DFT results

N_O with added H near the a-Al2O3/a-In3GaZn2O8 interface, distance from interface 1 into the amorphous In3GaZn2O8: 6.9 Å
functional: r2SCAN meta-GGA
remark: one site in one model; not checked against measurements
H dissociation energy to interstitial H 5.3 Å into a-In3GaZn2O8, EF at the CBM of a-In3GaZn2O8: 0.21 eV